First-principles data

We ran r²SCAN with HSE06 band edges on the N self-interstitial (N(i)) in monoclinic GeMgN2 in Cm (at the chemical potentials of the host's decomposition phases) and found that its E_form at the VBM (q = +3) is 3.29 eV, its E_form at the VBM (q = +2) is 2.72 eV, its E_form at the VBM (q = +1) is 2.98 eV, its E_form at the VBM (q = 0) is 3.88 eV and its E_form at the VBM (q = -1) is 5.81 eV.
We ran r²SCAN+rVV10 with HSE06 band edges on a Mn atom occupying a Mo lattice site (Mn(Mo)) in hexagonal MoSSe in P-6m2 (defect at 1d (1/3, 2/3, 0.5), optimal synthesis conditions for its formation) and found that its E_form at the VBM (q = 0) is 1.36 eV and its E_form at the VBM (q = -1) is 2.48 eV.